Relaxed structures from a DFT study of MoCp2Cl2 adsorbed on Mo(110) precovered with 6.8 Cl per nm²

They can include metastable forms and reference structures, such as a clean host or a free molecule. Learned potentials proposed many of the starting structures, and made any amorphous part.

A slab (Cl12Mo100), relaxed in rev-vdW-DF2 with the first 50 atoms held:
112
Lattice="13.6343 0 0 -4.5448 12.8545 0 0 0 22.5" pbc="T T F"
Mo 0 0 6
Mo 2.727 0 6
Mo 5.454 0 6
Mo 8.181 0 6
Mo 10.907 0 6
Mo -0.909 2.571 6
Mo 1.818 2.571 6
Mo 4.545 2.571 6
Mo 7.272 2.571 6
Mo 9.998 2.571 6
Mo -1.818 5.142 6
Mo 0.909 5.142 6
Mo 3.636 5.142 6
Mo 6.363 5.142 6
Mo 9.089 5.142 6
Mo -2.727 7.713 6
Mo 0 7.713 6
Mo 2.727 7.713 6
Mo 5.454 7.713 6
Mo 8.181 7.713 6
Mo -3.636 10.284 6
Mo -0.909 10.284 6
Mo 1.818 10.284 6
Mo 4.545 10.284 6
Mo 7.272 10.284 6
Mo 0.909 1.286 8.226
Mo 3.636 1.286 8.226
Mo 6.363 1.286 8.226
Mo 9.089 1.286 8.226
Mo 11.816 1.286 8.226
Mo 0 3.856 8.226
Mo 2.727 3.856 8.226
Mo 5.454 3.856 8.226
Mo 8.181 3.856 8.226
Mo 10.907 3.856 8.226
Mo -0.909 6.427 8.226
Mo 1.818 6.427 8.226
Mo 4.545 6.427 8.226
Mo 7.272 6.427 8.226
Mo 9.999 6.427 8.226
Mo -1.818 8.998 8.226
Mo 0.909 8.998 8.226
Mo 3.636 8.998 8.226
Mo 6.363 8.998 8.226
Mo 9.089 8.998 8.226
Mo -2.727 11.569 8.226
Mo 0 11.569 8.226
Mo 2.727 11.569 8.226
Mo 5.454 11.569 8.226
Mo 8.181 11.569 8.226
Mo 5.426 0.013 10.421
Mo 7.266 2.577 10.449
Mo 0.911 5.14 10.441
Mo 6.384 5.127 10.419
Mo -2.735 7.734 10.431
Mo 0.015 7.692 10.447
Mo 2.73 7.711 10.443
Mo 8.171 7.707 10.441
Mo -3.625 10.272 10.433
Mo 4.531 10.294 10.437
Mo 6.376 12.842 10.421
Mo 0.006 0.001 10.465
Mo 2.732 0.002 10.473
Mo 1.826 2.565 10.477
Mo 4.556 2.566 10.455
Mo 9.999 2.578 10.498
Mo 12.718 2.575 10.469
Mo -1.81 5.128 10.488
Mo 3.631 5.149 10.467
Mo 9.089 5.146 10.456
Mo 5.442 7.716 10.462
Mo -0.916 10.284 10.467
Mo 1.821 10.282 10.468
Mo 7.271 10.278 10.457
Mo 3.643 12.852 10.464
Mo 2.693 11.618 12.54
Mo 8.201 11.551 12.539
Mo 9.136 1.248 12.578
Mo 0.905 1.3 12.567
Mo 6.377 1.294 12.6
Mo 2.69 3.876 12.579
Mo 5.437 3.873 12.61
Mo 4.602 6.395 12.556
Mo 7.246 6.446 12.615
Mo 10.014 6.394 12.567
Mo -0.941 6.478 12.576
Mo -1.802 8.935 12.568
Mo 0.921 9.017 12.611
Mo 6.34 9.03 12.555
Mo 0.016 11.568 12.639
Mo 3.754 1.247 12.72
Mo 11.757 1.248 12.688
Mo 0.094 3.841 12.681
Mo 10.91 3.848 12.652
Mo 8.079 3.889 12.707
Mo 1.816 6.467 12.686
Mo 3.637 8.998 12.694
Mo 9.083 8.966 12.692
Mo -2.753 11.542 12.653
Mo 5.465 11.566 12.692
Cl 2.066 0.407 14.564
Cl 7.818 2.017 14.556
Cl 12.243 2.869 14.572
Cl 4.002 3.156 14.578
Cl 9.577 4.933 14.56
Cl 0.251 5.726 14.591
Cl 3.45 7.225 14.576
Cl 7.461 8.097 14.573
Cl -3.008 9.768 14.567
Cl 3.879 10.795 14.557
Cl 7.101 12.297 14.612
Cl 0.428 10.254 14.73

A slab (Cl12Mo100), relaxed in rev-vdW-DF2 with the first 50 atoms held:
112
Lattice="13.6343 0 0 -4.5448 12.8545 0 0 0 22.5" pbc="T T F"
Mo 0 0 6
Mo 2.727 0 6
Mo 5.454 0 6
Mo 8.181 0 6
Mo 10.907 0 6
Mo -0.909 2.571 6
Mo 1.818 2.571 6
Mo 4.545 2.571 6
Mo 7.272 2.571 6
Mo 9.998 2.571 6
Mo -1.818 5.142 6
Mo 0.909 5.142 6
Mo 3.636 5.142 6
Mo 6.363 5.142 6
Mo 9.089 5.142 6
Mo -2.727 7.713 6
Mo 0 7.713 6
Mo 2.727 7.713 6
Mo 5.454 7.713 6
Mo 8.181 7.713 6
Mo -3.636 10.284 6
Mo -0.909 10.284 6
Mo 1.818 10.284 6
Mo 4.545 10.284 6
Mo 7.272 10.284 6
Mo 0.909 1.286 8.226
Mo 3.636 1.286 8.226
Mo 6.363 1.286 8.226
Mo 9.089 1.286 8.226
Mo 11.816 1.286 8.226
Mo 0 3.856 8.226
Mo 2.727 3.856 8.226
Mo 5.454 3.856 8.226
Mo 8.181 3.856 8.226
Mo 10.907 3.856 8.226
Mo -0.909 6.427 8.226
Mo 1.818 6.427 8.226
Mo 4.545 6.427 8.226
Mo 7.272 6.427 8.226
Mo 9.999 6.427 8.226
Mo -1.818 8.998 8.226
Mo 0.909 8.998 8.226
Mo 3.636 8.998 8.226
Mo 6.363 8.998 8.226
Mo 9.089 8.998 8.226
Mo -2.727 11.569 8.226
Mo 0 11.569 8.226
Mo 2.727 11.569 8.226
Mo 5.454 11.569 8.226
Mo 8.181 11.569 8.226
Mo 5.425 0.01 10.426
Mo 7.265 2.568 10.433
Mo 6.397 5.136 10.442
Mo 0.016 7.689 10.45
Mo 2.73 7.711 10.442
Mo 10.901 7.726 10.441
Mo -3.624 10.27 10.431
Mo 4.527 10.296 10.431
Mo 7.272 10.282 10.448
Mo 6.382 12.843 10.423
Mo 0.009 0 10.465
Mo 2.738 0 10.472
Mo -0.91 2.575 10.457
Mo 1.828 2.564 10.48
Mo 4.559 2.568 10.452
Mo 9.998 2.568 10.468
Mo -1.801 5.134 10.469
Mo 0.913 5.136 10.459
Mo 3.635 5.149 10.47
Mo 9.082 5.154 10.454
Mo 5.447 7.708 10.462
Mo 8.171 7.7 10.476
Mo -0.918 10.282 10.47
Mo 1.818 10.281 10.469
Mo 3.642 12.848 10.461
Mo 6.334 9.048 12.517
Mo 2.697 11.614 12.54
Mo 8.198 11.553 12.538
Mo 0.896 1.312 12.568
Mo 6.384 1.294 12.598
Mo 9.148 1.257 12.564
Mo 10.907 3.847 12.563
Mo 2.699 3.867 12.58
Mo 5.433 3.86 12.602
Mo 10.047 6.349 12.59
Mo 4.622 6.391 12.564
Mo -0.964 6.465 12.594
Mo -1.8 8.935 12.576
Mo 0.917 9.012 12.616
Mo 0.017 11.564 12.644
Mo 3.754 1.247 12.725
Mo 11.793 1.26 12.687
Mo 0.083 3.821 12.697
Mo 8.107 3.829 12.686
Mo 7.27 6.44 12.727
Mo 1.825 6.478 12.683
Mo 3.629 8.987 12.69
Mo 9.089 9.013 12.689
Mo -2.743 11.538 12.661
Mo 5.462 11.581 12.696
Cl 2.063 0.412 14.553
Cl 7.858 2.017 14.556
Cl 12.019 2.969 14.595
Cl 4.008 3.15 14.584
Cl 8.744 5.424 14.564
Cl 0.264 5.689 14.576
Cl 3.462 7.213 14.581
Cl 7.405 8.325 14.583
Cl -2.985 9.772 14.581
Cl 3.887 10.783 14.553
Cl 7.1 12.31 14.612
Cl 0.439 10.257 14.736

A slab (Cl12Mo100), relaxed in rev-vdW-DF2 with the first 50 atoms held:
112
Lattice="13.6343 0 0 -4.5448 12.8545 0 0 0 22.5" pbc="T T F"
Mo 0 0 6
Mo 2.727 0 6
Mo 5.454 0 6
Mo 8.181 0 6
Mo 10.907 0 6
Mo -0.909 2.571 6
Mo 1.818 2.571 6
Mo 4.545 2.571 6
Mo 7.272 2.571 6
Mo 9.998 2.571 6
Mo -1.818 5.142 6
Mo 0.909 5.142 6
Mo 3.636 5.142 6
Mo 6.363 5.142 6
Mo 9.089 5.142 6
Mo -2.727 7.713 6
Mo 0 7.713 6
Mo 2.727 7.713 6
Mo 5.454 7.713 6
Mo 8.181 7.713 6
Mo -3.636 10.284 6
Mo -0.909 10.284 6
Mo 1.818 10.284 6
Mo 4.545 10.284 6
Mo 7.272 10.284 6
Mo 0.909 1.286 8.226
Mo 3.636 1.286 8.226
Mo 6.363 1.286 8.226
Mo 9.089 1.286 8.226
Mo 11.816 1.286 8.226
Mo 0 3.856 8.226
Mo 2.727 3.856 8.226
Mo 5.454 3.856 8.226
Mo 8.181 3.856 8.226
Mo 10.907 3.856 8.226
Mo -0.909 6.427 8.226
Mo 1.818 6.427 8.226
Mo 4.545 6.427 8.226
Mo 7.272 6.427 8.226
Mo 9.999 6.427 8.226
Mo -1.818 8.998 8.226
Mo 0.909 8.998 8.226
Mo 3.636 8.998 8.226
Mo 6.363 8.998 8.226
Mo 9.089 8.998 8.226
Mo -2.727 11.569 8.226
Mo 0 11.569 8.226
Mo 2.727 11.569 8.226
Mo 5.454 11.569 8.226
Mo 8.181 11.569 8.226
Mo 5.431 0.012 10.42
Mo 4.557 2.572 10.441
Mo 0.903 5.149 10.424
Mo 6.386 5.127 10.42
Mo 0.013 7.696 10.445
Mo 8.17 7.707 10.441
Mo 10.895 7.734 10.439
Mo -3.633 10.273 10.419
Mo 4.528 10.295 10.432
Mo 6.368 12.852 10.438
Mo 0.009 0.008 10.494
Mo 2.733 0.002 10.477
Mo -0.903 2.56 10.469
Mo 1.819 2.559 10.502
Mo 7.266 2.583 10.456
Mo 9.992 2.575 10.475
Mo -1.808 5.136 10.464
Mo 9.09 5.149 10.461
Mo 3.628 5.15 10.467
Mo 2.727 7.712 10.45
Mo 5.439 7.716 10.463
Mo -0.916 10.286 10.471
Mo 1.817 10.283 10.467
Mo 7.269 10.283 10.461
Mo 3.642 12.853 10.463
Mo 2.693 11.62 12.541
Mo 6.381 1.299 12.599
Mo 9.143 1.272 12.582
Mo 10.923 3.828 12.576
Mo 2.698 3.897 12.575
Mo 5.436 3.873 12.607
Mo 4.597 6.398 12.557
Mo 7.25 6.447 12.615
Mo 9.996 6.388 12.58
Mo -0.955 6.466 12.565
Mo -1.805 8.938 12.565
Mo 0.908 9.019 12.612
Mo 6.327 9.029 12.556
Mo -2.796 11.519 12.649
Mo 8.19 11.533 12.56
Mo 0.023 11.568 12.638
Mo 0.917 1.281 12.65
Mo 3.774 1.278 12.695
Mo 11.731 1.307 12.686
Mo 0.065 3.893 12.681
Mo 8.084 3.907 12.727
Mo 1.8 6.444 12.692
Mo 3.635 9.007 12.691
Mo 9.078 8.972 12.691
Mo 5.454 11.555 12.689
Cl 2.288 0.285 14.537
Cl 7.816 2.033 14.559
Cl -0.411 2.26 14.57
Cl 3.996 3.18 14.582
Cl 9.765 4.827 14.564
Cl 0.187 5.679 14.595
Cl 3.42 7.226 14.565
Cl 7.463 8.087 14.565
Cl -3.014 9.744 14.573
Cl 3.854 10.794 14.568
Cl 7.038 12.235 14.614
Cl 0.416 10.243 14.738

A slab (C10Cl14H10Mo101, net moment 0.6 μB), relaxed in rev-vdW-DF2 with the first 50 atoms held:
135
Lattice="13.6343 0 0 -4.5448 12.8545 0 0 0 27.5" pbc="T T F"
Mo 0 0 6
Mo 2.727 0 6
Mo 5.454 0 6
Mo 8.181 0 6
Mo 10.907 0 6
Mo -0.909 2.571 6
Mo 1.818 2.571 6
Mo 4.545 2.571 6
Mo 7.272 2.571 6
Mo 9.998 2.571 6
Mo -1.818 5.142 6
Mo 0.909 5.142 6
Mo 3.636 5.142 6
Mo 6.363 5.142 6
Mo 9.089 5.142 6
Mo -2.727 7.713 6
Mo 0 7.713 6
Mo 2.727 7.713 6
Mo 5.454 7.713 6
Mo 8.181 7.713 6
Mo -3.636 10.284 6
Mo -0.909 10.284 6
Mo 1.818 10.284 6
Mo 4.545 10.284 6
Mo 7.272 10.284 6
Mo 0.909 1.286 8.226
Mo 3.636 1.286 8.226
Mo 6.363 1.286 8.226
Mo 9.089 1.286 8.226
Mo 11.816 1.286 8.226
Mo 0 3.856 8.226
Mo 2.727 3.856 8.226
Mo 5.454 3.856 8.226
Mo 8.181 3.856 8.226
Mo 10.907 3.856 8.226
Mo -0.909 6.427 8.226
Mo 1.818 6.427 8.226
Mo 4.545 6.427 8.226
Mo 7.272 6.427 8.226
Mo 9.999 6.427 8.226
Mo -1.818 8.998 8.226
Mo 0.909 8.998 8.226
Mo 3.636 8.998 8.226
Mo 6.363 8.998 8.226
Mo 9.089 8.998 8.226
Mo -2.727 11.569 8.226
Mo 0 11.569 8.226
Mo 2.727 11.569 8.226
Mo 5.454 11.569 8.226
Mo 8.181 11.569 8.226
Mo 13.618 0.015 10.421
Mo 0.933 5.127 10.416
Mo 6.363 5.134 10.437
Mo -0.006 7.714 10.445
Mo 2.704 7.729 10.422
Mo -0.93 10.3 10.45
Mo 4.552 10.274 10.427
Mo 3.662 12.849 10.444
Mo 5.453 0.015 10.467
Mo 10.914 0.003 10.454
Mo 4.555 2.549 10.452
Mo -0.903 2.57 10.452
Mo 1.824 2.563 10.464
Mo 7.261 2.584 10.464
Mo 10.003 2.574 10.478
Mo -1.81 5.132 10.454
Mo 3.638 5.144 10.451
Mo 9.072 5.148 10.464
Mo 5.448 7.712 10.451
Mo 8.202 7.698 10.464
Mo 10.881 7.708 10.48
Mo -3.633 10.285 10.473
Mo 1.812 10.294 10.458
Mo 7.272 10.284 10.462
Mo -1.816 12.843 10.477
Mo 2.749 3.855 12.516
Mo -0.839 6.404 12.523
Mo 4.495 6.458 12.531
Mo 0.885 8.997 12.511
Mo 6.357 8.989 12.52
Mo 0.903 1.296 12.596
Mo 6.411 1.282 12.569
Mo 9.037 1.299 12.568
Mo 10.875 3.913 12.572
Mo 2.73 11.539 12.582
Mo -2.752 11.578 12.55
Mo 8.165 11.582 12.587
Mo 11.896 1.248 12.674
Mo 3.613 1.27 12.74
Mo 8.229 3.827 12.701
Mo 0.006 3.884 12.681
Mo 5.488 3.874 12.667
Mo 1.823 6.425 12.704
Mo 7.255 6.37 12.652
Mo 10.042 6.431 12.675
Mo -1.82 8.979 12.69
Mo 3.627 8.992 12.693
Mo 9.041 9.057 12.728
Mo 0.025 11.589 12.737
Mo 5.405 11.552 12.675
Cl 10.238 0.401 14.547
Cl 8.638 7.281 14.548
Cl 5.231 2.174 14.552
Cl 12.108 3.129 14.581
Cl 1.658 4.671 14.59
Cl 5.563 5.656 14.583
Cl -1.804 7.183 14.626
Cl 1.997 8.192 14.58
Cl 5.213 9.749 14.591
Cl -1.561 10.696 14.552
Cl 2.038 1.17 14.771
Cl 8.656 10.588 14.774
Cl 1.612 11.707 14.765
Cl 8.507 3.816 15.18
H 7.7 1.131 15.802
H 7.217 6.212 16.668
C 7.781 1.334 16.867
H 9.877 5.881 16.975
H 9.98 1.036 17.248
H 5.644 1.758 17.446
C 7.704 5.768 17.531
C 8.993 1.286 17.625
Mo 8.17 3.474 17.604
C 6.695 1.717 17.714
C 9.116 5.591 17.696
C 7.038 5.193 18.638
H 5.966 5.189 18.811
C 8.678 1.684 18.947
C 9.349 4.906 18.92
C 7.263 1.938 19.007
H 10.315 4.678 19.359
C 8.057 4.67 19.51
H 9.381 1.769 19.771
H 6.708 2.23 19.894
H 7.885 4.2 20.473

A slab (C10Cl14H10Mo101), relaxed in rev-vdW-DF2 with the first 50 atoms held:
135
Lattice="13.6343 0 0 -4.5448 12.8545 0 0 0 27.5" pbc="T T F"
Mo 0 0 6
Mo 2.727 0 6
Mo 5.454 0 6
Mo 8.181 0 6
Mo 10.907 0 6
Mo -0.909 2.571 6
Mo 1.818 2.571 6
Mo 4.545 2.571 6
Mo 7.272 2.571 6
Mo 9.998 2.571 6
Mo -1.818 5.142 6
Mo 0.909 5.142 6
Mo 3.636 5.142 6
Mo 6.363 5.142 6
Mo 9.089 5.142 6
Mo -2.727 7.713 6
Mo 0 7.713 6
Mo 2.727 7.713 6
Mo 5.454 7.713 6
Mo 8.181 7.713 6
Mo -3.636 10.284 6
Mo -0.909 10.284 6
Mo 1.818 10.284 6
Mo 4.545 10.284 6
Mo 7.272 10.284 6
Mo 0.909 1.286 8.226
Mo 3.636 1.286 8.226
Mo 6.363 1.286 8.226
Mo 9.089 1.286 8.226
Mo 11.816 1.286 8.226
Mo 0 3.856 8.226
Mo 2.727 3.856 8.226
Mo 5.454 3.856 8.226
Mo 8.181 3.856 8.226
Mo 10.907 3.856 8.226
Mo -0.909 6.427 8.226
Mo 1.818 6.427 8.226
Mo 4.545 6.427 8.226
Mo 7.272 6.427 8.226
Mo 9.999 6.427 8.226
Mo -1.818 8.998 8.226
Mo 0.909 8.998 8.226
Mo 3.636 8.998 8.226
Mo 6.363 8.998 8.226
Mo 9.089 8.998 8.226
Mo -2.727 11.569 8.226
Mo 0 11.569 8.226
Mo 2.727 11.569 8.226
Mo 5.454 11.569 8.226
Mo 8.181 11.569 8.226
Mo 0.004 -0.001 10.445
Mo 8.209 0.004 10.446
Mo 4.551 2.564 10.42
Mo 9.982 2.558 10.441
Mo -1.806 5.117 10.444
Mo 0.005 7.71 10.443
Mo 2.714 7.719 10.434
Mo 8.199 7.71 10.431
Mo 1.823 10.297 10.438
Mo 4.551 10.286 10.421
Mo 9.988 10.294 10.419
Mo -1.799 12.846 10.447
Mo 10.894 0.007 10.452
Mo -0.909 2.577 10.462
Mo 1.803 2.589 10.461
Mo 7.252 2.58 10.464
Mo 0.885 5.141 10.49
Mo 3.641 5.145 10.491
Mo 6.356 5.141 10.477
Mo 9.076 5.148 10.458
Mo -2.726 7.715 10.463
Mo 5.46 7.692 10.464
Mo -0.903 10.29 10.493
Mo 7.264 10.28 10.461
Mo 0.91 12.849 10.479
Mo 0.932 1.257 12.529
Mo 3.604 8.972 12.519
Mo 8.181 11.594 12.506
Mo 3.573 1.292 12.613
Mo 6.405 1.284 12.588
Mo 9.051 1.31 12.577
Mo 11.841 1.291 12.64
Mo 2.79 3.784 12.57
Mo 10.869 3.906 12.563
Mo 1.811 6.426 12.647
Mo 9.997 6.423 12.562
Mo 4.529 6.465 12.627
Mo -1.885 9.027 12.571
Mo 0.9 8.967 12.633
Mo 6.399 9.015 12.565
Mo 2.758 11.526 12.598
Mo 5.446 3.82 12.685
Mo 8.236 3.795 12.691
Mo -0.909 6.437 12.654
Mo 7.301 6.468 12.673
Mo 9.101 9.003 12.681
Mo -2.723 11.534 12.698
Mo 5.385 11.521 12.744
Mo 0.015 11.578 12.66
Mo -0.053 3.85 12.816
Cl 10.318 0.488 14.53
Cl 5.847 5.591 14.498
Cl -0.179 1.866 14.629
Cl 1.72 4.627 14.601
Cl -1.619 4.829 14.602
Cl 8.894 7.262 14.617
Cl 3.247 7.538 14.593
Cl -0.738 8.159 14.577
Cl 1.468 10.72 14.587
Cl 9.274 10.811 14.583
Cl -1.321 12.529 14.603
Cl 5.441 2.228 14.746
Cl 5.816 10.01 14.749
H 7.757 0.457 15.265
Cl 8.43 3.562 15.29
C 7.635 0.573 16.341
H 4.597 4.516 16.506
H 0.961 12.751 16.653
H 7.066 5.588 16.806
H 9.657 1.315 17.019
C 6.43 0.291 17.065
Mo 6.905 2.545 17.151
C 8.643 1.019 17.264
C 5.306 4.291 17.298
C 6.601 4.862 17.465
C 5.11 3.325 18.32
C 6.686 0.619 18.42
C 8.043 1.074 18.539
H 4.208 2.741 18.482
C 7.227 4.287 18.604
H 8.193 4.564 19.016
C 6.288 3.344 19.149
H 5.967 0.546 19.231
H 8.526 1.41 19.453
H 6.429 2.774 20.062

A slab (C10Cl14H10Mo101, net moment 0.7 μB), relaxed in rev-vdW-DF2 with the first 50 atoms held:
135
Lattice="13.6343 0 0 -4.5448 12.8545 0 0 0 27.5" pbc="T T F"
Mo 0 0 6
Mo 2.727 0 6
Mo 5.454 0 6
Mo 8.181 0 6
Mo 10.907 0 6
Mo -0.909 2.571 6
Mo 1.818 2.571 6
Mo 4.545 2.571 6
Mo 7.272 2.571 6
Mo 9.998 2.571 6
Mo -1.818 5.142 6
Mo 0.909 5.142 6
Mo 3.636 5.142 6
Mo 6.363 5.142 6
Mo 9.089 5.142 6
Mo -2.727 7.713 6
Mo 0 7.713 6
Mo 2.727 7.713 6
Mo 5.454 7.713 6
Mo 8.181 7.713 6
Mo -3.636 10.284 6
Mo -0.909 10.284 6
Mo 1.818 10.284 6
Mo 4.545 10.284 6
Mo 7.272 10.284 6
Mo 0.909 1.286 8.226
Mo 3.636 1.286 8.226
Mo 6.363 1.286 8.226
Mo 9.089 1.286 8.226
Mo 11.816 1.286 8.226
Mo 0 3.856 8.226
Mo 2.727 3.856 8.226
Mo 5.454 3.856 8.226
Mo 8.181 3.856 8.226
Mo 10.907 3.856 8.226
Mo -0.909 6.427 8.226
Mo 1.818 6.427 8.226
Mo 4.545 6.427 8.226
Mo 7.272 6.427 8.226
Mo 9.999 6.427 8.226
Mo -1.818 8.998 8.226
Mo 0.909 8.998 8.226
Mo 3.636 8.998 8.226
Mo 6.363 8.998 8.226
Mo 9.089 8.998 8.226
Mo -2.727 11.569 8.226
Mo 0 11.569 8.226
Mo 2.727 11.569 8.226
Mo 5.454 11.569 8.226
Mo 8.181 11.569 8.226
Mo -0.906 2.57 10.412
Mo 4.535 2.58 10.443
Mo 0.898 5.147 10.444
Mo 6.36 5.14 10.422
Mo 11.805 5.133 10.428
Mo 2.715 7.726 10.439
Mo 5.455 7.692 10.443
Mo 1.83 10.295 10.434
Mo 4.552 10.276 10.418
Mo 9.986 10.294 10.407
Mo -1.804 12.841 10.444
Mo 0.002 0.01 10.457
Mo 8.208 0.009 10.469
Mo 10.885 0.018 10.486
Mo 10.012 2.534 10.452
Mo 1.843 2.578 10.464
Mo 7.27 2.576 10.458
Mo 3.626 5.138 10.493
Mo 9.087 5.15 10.488
Mo 0.005 7.706 10.46
Mo 8.187 7.705 10.465
Mo 10.9 7.713 10.49
Mo -0.905 10.293 10.495
Mo 7.265 10.278 10.459
Mo 0.898 12.849 10.473
Mo 8.236 3.807 12.54
Mo 0.012 3.897 12.518
Mo 3.599 8.945 12.539
Mo 8.168 11.573 12.491
Mo 0.91 1.269 12.554
Mo 6.386 1.3 12.558
Mo 2.722 3.845 12.647
Mo 10.972 3.856 12.597
Mo 4.606 6.413 12.596
Mo 9.998 6.417 12.649
Mo -0.915 6.451 12.631
Mo 6.364 8.985 12.571
Mo -1.886 9.052 12.588
Mo 2.768 11.475 12.567
Mo 3.635 1.282 12.672
Mo 9.052 1.284 12.703
Mo 11.858 1.417 12.733
Mo 5.46 3.896 12.665
Mo 1.839 6.447 12.675
Mo 7.203 6.449 12.674
Mo 0.883 8.989 12.655
Mo 9.131 9.029 12.688
Mo -2.746 11.542 12.686
Mo 5.374 11.48 12.721
Mo 0.025 11.6 12.656
Cl 10.485 0.312 14.518
Cl 1.282 4.776 14.55
Cl 4.019 2.947 14.585
Cl 7.029 4.572 14.568
Cl 11.237 5.311 14.611
Cl 3.414 7.333 14.57
Cl 8.671 7.411 14.572
Cl -0.682 8.196 14.573
Cl 1.478 10.728 14.586
Cl 9.25 10.822 14.592
Cl -1.332 12.459 14.596
Cl -0.177 1.596 14.741
Cl 5.726 9.941 14.749
Cl 7.444 1.213 14.902
H 9.75 2.842 15.493
H 5.058 0.764 16.164
C 9.525 2.868 16.558
H 8.705 4.942 16.788
C 5.434 1.082 17.131
C 8.956 3.983 17.232
H 10.237 0.849 17.287
Mo 7.482 2.136 17.328
H 4.556 3.138 17.329
C 9.729 1.788 17.482
C 5.171 2.341 17.738
H 2.051 12.124 17.807
C 6.294 0.3 17.972
C 8.732 3.593 18.579
C 9.223 2.247 18.74
C 5.906 2.384 18.955
C 6.583 1.12 19.11
H 8.31 4.219 19.359
H 9.262 1.696 19.674
H 5.911 3.206 19.664
H 7.167 0.819 19.974

A slab (C10Cl14H10Mo101), relaxed in rev-vdW-DF2 with the first 50 atoms held:
135
Lattice="13.6343 0 0 -4.5448 12.8545 0 0 0 27.5" pbc="T T F"
Mo 0 0 6
Mo 2.727 0 6
Mo 5.454 0 6
Mo 8.181 0 6
Mo 10.907 0 6
Mo -0.909 2.571 6
Mo 1.818 2.571 6
Mo 4.545 2.571 6
Mo 7.272 2.571 6
Mo 9.998 2.571 6
Mo -1.818 5.142 6
Mo 0.909 5.142 6
Mo 3.636 5.142 6
Mo 6.363 5.142 6
Mo 9.089 5.142 6
Mo -2.727 7.713 6
Mo 0 7.713 6
Mo 2.727 7.713 6
Mo 5.454 7.713 6
Mo 8.181 7.713 6
Mo -3.636 10.284 6
Mo -0.909 10.284 6
Mo 1.818 10.284 6
Mo 4.545 10.284 6
Mo 7.272 10.284 6
Mo 0.909 1.286 8.226
Mo 3.636 1.286 8.226
Mo 6.363 1.286 8.226
Mo 9.089 1.286 8.226
Mo 11.816 1.286 8.226
Mo 0 3.856 8.226
Mo 2.727 3.856 8.226
Mo 5.454 3.856 8.226
Mo 8.181 3.856 8.226
Mo 10.907 3.856 8.226
Mo -0.909 6.427 8.226
Mo 1.818 6.427 8.226
Mo 4.545 6.427 8.226
Mo 7.272 6.427 8.226
Mo 9.999 6.427 8.226
Mo -1.818 8.998 8.226
Mo 0.909 8.998 8.226
Mo 3.636 8.998 8.226
Mo 6.363 8.998 8.226
Mo 9.089 8.998 8.226
Mo -2.727 11.569 8.226
Mo 0 11.569 8.226
Mo 2.727 11.569 8.226
Mo 5.454 11.569 8.226
Mo 8.181 11.569 8.226
Mo 2.726 -0.001 10.441
Mo 8.166 0.008 10.445
Mo 1.826 2.56 10.434
Mo 4.546 2.579 10.435
Mo 9.986 2.583 10.447
Mo 3.641 5.139 10.447
Mo 6.366 5.147 10.427
Mo -0.017 7.728 10.422
Mo 8.175 7.701 10.419
Mo 1.821 10.272 10.427
Mo 7.277 10.296 10.424
Mo -4.526 12.831 10.404
Mo 5.461 0.005 10.491
Mo 10.908 0.004 10.454
Mo -0.905 2.582 10.476
Mo 7.277 2.557 10.487
Mo -1.817 5.142 10.467
Mo 0.904 5.141 10.48
Mo 9.09 5.143 10.463
Mo -2.718 7.715 10.484
Mo 2.732 7.721 10.485
Mo 5.458 7.711 10.462
Mo -0.921 10.28 10.492
Mo 4.525 10.284 10.468
Mo 9.987 10.287 10.453
Mo 11.901 1.233 12.519
Mo 0.915 1.295 12.59
Mo 3.658 1.319 12.614
Mo 2.712 3.845 12.624
Mo 0.019 3.855 12.634
Mo 5.451 3.851 12.567
Mo 7.288 6.428 12.613
Mo 9.954 6.401 12.603
Mo 1.785 6.462 12.563
Mo -1.84 8.983 12.649
Mo 3.625 9.03 12.627
Mo 6.4 8.979 12.551
Mo 9.038 9.027 12.559
Mo 0.022 11.544 12.564
Mo 5.48 11.588 12.576
Mo 6.373 1.297 12.668
Mo 9.112 1.295 12.659
Mo 8.168 3.892 12.669
Mo 10.836 3.86 12.652
Mo 4.603 6.357 12.66
Mo -0.891 6.456 12.662
Mo 0.895 8.987 12.655
Mo -2.822 11.644 12.651
Mo 2.74 11.573 12.667
Mo 8.155 11.568 12.655
Cl 10.746 1.957 14.539
Cl -1.265 4.818 14.543
Cl 5.051 8.179 14.523
Cl 7.678 0.344 14.59
Cl 5.053 2.396 14.586
Cl 1.229 2.699 14.624
Cl 2.956 5.614 14.574
Cl -0.567 8.118 14.641
Cl -3.32 9.917 14.554
Cl 2.317 9.91 14.6
Cl -1.169 12.391 14.552
Cl 6.754 11.384 14.745
Cl 8.568 6.912 14.762
Cl 8.134 3.72 15.223
H 5.829 5.617 15.407
H 10.959 6.479 16.152
H 10.74 3.813 16.465
C 6.064 5.675 16.47
H 6.471 7.872 16.81
C 10.508 5.971 16.999
H 5.843 3.526 17.113
Mo 8.213 5.416 17.093
C 10.406 4.563 17.175
C 6.422 6.859 17.196
C 6.069 4.555 17.372
C 9.87 6.61 18.099
H 9.816 7.682 18.271
C 9.724 4.29 18.39
C 6.71 6.449 18.522
C 6.496 5.033 18.628
H 9.541 3.309 18.819
C 9.409 5.566 18.977
H 7.044 7.103 19.323
H 6.65 4.429 19.519
H 8.939 5.714 19.944
